Gd2MgCu (space group Fm-3m) by DFT-PBE → ρ 6.74 g/cm3, formation energy ΔE_cp relative to the most competing phases 105 meV per atom, E_coh per atom 3.17 eV atom⁻¹, total density of states (TDOS) at E_F 0.98 per eV per atom
Li2AgLuCl6 (space group P312) by DFT-r2SCAN → ρ 3.79 g/cm3, E_coh per atom 3.76 eV atom⁻¹
KMnGa2As (space group P4/nmm) by DFT-r2SCAN → ρ 4.77 g/cm3, formation energy ΔE_cp relative to the most competing phases 43 meV per atom, E_coh per atom 2.92 eV atom⁻¹, total density of states (TDOS) at E_F 0.15 per eV per atom
LaBe2H7 (space group R-3) by DFT-r2SCAN → ρ 2.98 g/cm3, formation energy ΔE_cp relative to the most competing phases 26 meV per atom, E_coh per atom 3.09 eV atom⁻¹
ordered Cs0.75Li0.25Pb (space group P-4m2) by DFT-r2SCAN → ρ 5.40 g/cm3, E_coh per atom 2.22 eV atom⁻¹
La4GdS4Cl (space group C2/m) by DFT-r2SCAN → ρ 5.90 g/cm3, formation energy ΔE_cp relative to the most competing phases 32 meV per atom, E_coh per atom 5.56 eV atom⁻¹, total density of states (TDOS) at E_F 0.58 per eV per atom
K2MnO2 (space group Ibam) by DFT-PBE → ρ 3.13 g/cm3, formation energy ΔE_cp relative to the most competing phases 94 meV per atom, E_coh per atom 3.66 eV atom⁻¹
SiP2 (space group I-42m) by r2SCAN+rVV10 → ρ 2.73 g/cm3, E_coh per atom 4.00 eV atom⁻¹, total density of states (TDOS) at E_F 0.227 per eV per atom
Na2CaSnSe4 (space group P2/m) by r2SCAN+rVV10 → ρ 4.37 g/cm3, formation energy ΔE_cp relative to the most competing phases 44 meV per atom, E_coh per atom 3.60 eV atom⁻¹
LiSr2AlSi2 (space group Pnma) by DFT-r2SCAN → ρ 3.12 g/cm3, formation energy ΔE_cp relative to the most competing phases 55 meV per atom, E_coh per atom 3.45 eV atom⁻¹, total density of states (TDOS) at E_F 0.02 per eV per atom
MoH (space group F-43m) by DFT-r2SCAN → ρ 8.54 g/cm3, E_coh per atom 3.81 eV atom⁻¹, total density of states (TDOS) at E_F 0.39 per eV per atom
SrMg2Sb2 (space group P-3m1) by DFT-PBE → ρ 4.10 g/cm3, formation energy ΔE_cp relative to the most competing phases -163 meV per atom, E_coh per atom 2.77 eV atom⁻¹; vs expt.: density 4.2 g/cm³ (Al2CaSi2 type, X-ray density)
Li2MoTcO6 (space group R3) by DFT-r2SCAN → ρ 5.03 g/cm3, E_coh per atom 5.26 eV atom⁻¹
Na3Fe5O9 (space group C2/c) by r2SCAN+U → ρ 3.81 g/cm3, formation energy ΔE_cp relative to the most competing phases 10 meV per atom
KMnO2 (space group Pmmn) by r2SCAN+U → ρ 3.96 g/cm3
Ti2V2O9 (space group R-3m) by DFT-r2SCAN → ρ 2.23 g/cm3, E_coh per atom 6.23 eV atom⁻¹
MnNiRuSi (space group F-43m) by DFT-r2SCAN → ρ 8.21 g/cm3, E_coh per atom 5.18 eV atom⁻¹, total density of states (TDOS) at E_F 0.307 per eV per atom
MnCo (space group R-3m) by DFT-r2SCAN → ρ 7.72 g/cm3, E_coh per atom 3.95 eV atom⁻¹, total density of states (TDOS) at E_F 0.89 per eV per atom
Ra2BaPoO6 (space group Fm-3m) by DFT-r2SCAN → ρ 7.92 g/cm3, formation energy ΔE_cp relative to the most competing phases 4 meV per atom, E_coh per atom 4.61 eV atom⁻¹
LuAu (space group Pnma) by DFT-r2SCAN → ρ 13.85 g/cm3, formation energy ΔE_cp relative to the most competing phases 12 meV per atom, E_coh per atom 4.80 eV atom⁻¹, total density of states (TDOS) at E_F 0.78 per eV per atom
Rb2SiF6 (space group Fm-3m) by DFT-r2SCAN → ρ 3.50 g/cm3, formation energy ΔE_cp relative to the most competing phases -85 meV per atom, E_coh per atom 4.69 eV atom⁻¹; vs expt.: density 3.332 g/cm³
Ta6GaSn (space group Pm-3) by DFT-PBE → ρ 14.54 g/cm3, E_coh per atom 6.87 eV atom⁻¹, total density of states (TDOS) at E_F 1.60 per eV per atom
NaWF7 (space group Cm) by DFT-r2SCAN → ρ 4.49 g/cm3, E_coh per atom 4.63 eV atom⁻¹
Cs2SnI2Cl2 (space group Fmm2) by DFT-r2SCAN → ρ 3.86 g/cm3, formation energy ΔE_cp relative to the most competing phases -9 meV per atom, E_coh per atom 2.96 eV atom⁻¹